Calculated properties

Q: What does r2SCAN molecular dynamics give for one impact of a neutral 25 eV He atom on bare Si(100), with buckled dimers (p(2×2)) (incident along the normal, on a line that passes 1.79 Å from Si at the top and 0.84 Å from Si 1.4 Å below the top, slab at 0 K, depths below the host's highest atom, negative above it) (remark: one trajectory, not a mean)?
A: The projectile depth at 453.6 fs is 1.96 Å.

Task: estimate the r2SCAN molecular dynamics result for one impact of a neutral 25 eV Ar atom on bare W(110) surface (0° off-normal, 0 K slab, initial line of flight 0.87 Å from W in the top layer and 0.84 Å from W at z = 2.1 Å, depth z positive into the slab from the outermost host atom) (remark: one trajectory, not a mean).
Answer: projectile depth at 1.2 fs -4.17 Å, projectile depth at 7.1 fs -3.52 Å, projectile depth at 13 fs -2.87 Å, projectile depth at 19 fs -2.22 Å, projectile depth at 25.3 fs -1.58 Å and projectile depth at 30 fs -1.24 Å

Task: estimate the r2SCAN molecular dynamics result for one impact of a neutral 35 eV Ar atom on m-HfO2(-111) fluorinated to 18.3 F atoms/nm² (incident along the normal, aimed at a point 0.1 Å from the middle of the widest gap between the top atoms, on a line that passes 1.73 Å from F 1.0 Å above the top and 1.85 Å from F 0.3 Å above the top, slab at 0 K, depths below the host's highest atom, negative above it) (remark: one trajectory, not a mean).
Answer: projectile depth at 32.2 fs -0.99 Å, projectile depth at 40.4 fs -1.43 Å, projectile depth at 49.1 fs -1.98 Å, projectile depth at 58 fs -2.58 Å, projectile depth at 67 fs -3.20 Å and projectile depth at 75.9 fs -3.81 Å

Q: What does r2SCAN molecular dynamics give for one impact of a neutral 14 eV Ar atom on (0001) surface of graphite (polar angle of incidence 45°, impact parameters of 1.26 Å and 0.43 Å with respect to two first-layer C atoms, surface temperature 0 K, depth counted downward from the top host atom) (remark: one trajectory, not a mean)?
A: The projectile depth at 1.3 fs is -3.34 Å, the projectile depth at 9.2 fs is -2.88 Å, the projectile depth at 17.2 fs is -2.43 Å, the projectile depth at 25.6 fs is -2.01 Å, the projectile depth at 33.1 fs is -1.74 Å and the projectile depth at 35.2 fs is -1.70 Å.

Task: estimate the r2SCAN molecular dynamics result for one impact of a neutral 6.8 eV Xe atom on bare Pt(111) (incident at 45° from the normal, on a line that passes 0.94 Å from Pt at the top and 1.90 Å from Pt at the top, slab at 0 K, depths below the host's highest atom, negative above it) (remark: one trajectory, not a mean).
Answer: projectile depth at 108.8 fs -2.00 Å, projectile depth at 134.4 fs -1.87 Å, projectile depth at 189 fs -2.30 Å, projectile depth at 241.5 fs -3.01 Å, projectile depth at 293.5 fs -3.75 Å and projectile depth at 345.8 fs -4.47 Å

Q: What does r2SCAN molecular dynamics give for one impact of a neutral 25 eV Ar atom on restructured amorphous Si3N4 with fluorine and NH (incident along the normal, aimed at a point 0.1 Å from the highest Si atom, on a line that passes 0.69 Å from F 0.6 Å above the top and 0.10 Å from Si 0.8 Å below the top, slab at 0 K, depths below the host's highest atom, negative above it) (remark: one trajectory, not a mean; a learned potential made the glass)?
A: The projectile depth at 64.7 fs is -0.47 Å, the projectile depth at 102.2 fs is -1.04 Å, the projectile depth at 118.7 fs is -1.39 Å, the projectile depth at 135.2 fs is -1.76 Å and the projectile depth at 167.8 fs is -2.50 Å.

Q: What does r2SCAN molecular dynamics give for one impact of a neutral 50 eV Ar atom on (100)-oriented Si0.5Ge0.5 (2×1 surface reconstruction, termination of 1 Cl/dimer atom) (incident along the normal, aimed at a point 0.1 Å from the middle of the widest gap between the top atoms, on a line that passes 1.85 Å from Ge 1.2 Å below the top and 0.23 Å from Ge 2.5 Å below the top, slab at 0 K, depths below the host's highest atom, negative above it) (remark: the slab is thin for this impact; one trajectory, not a mean)?
A: The projectile depth at 26.1 fs is -0.66 Å, the projectile depth at 30.4 fs is -0.01 Å, the projectile depth at 41.2 fs is 1.34 Å, the projectile depth at 88.1 fs is -0.32 Å, the projectile depth at 156.6 fs is -3.05 Å and the projectile depth at 201.6 fs is -4.84 Å.

Task: estimate the r2SCAN molecular dynamics result for one impact of a neutral 15 eV Ar atom on monolayer MoS2 (0° off normal, aimed 0.1 Å from the center of the most open top-layer hollow, initial line of flight 1.73 and 1.87 Å from two top S atoms, T_sub = 0 K, depth w.r.t. the uppermost host atom (+ below, − above)) (remark: one trajectory, not a mean).
Answer: projectile depth at 1.3 fs -3.29 Å, projectile depth at 8.9 fs -2.64 Å, projectile depth at 16.7 fs -1.99 Å, projectile depth at 25 fs -1.35 Å, projectile depth at 33.2 fs -0.85 Å and projectile depth at 39 fs -0.62 Å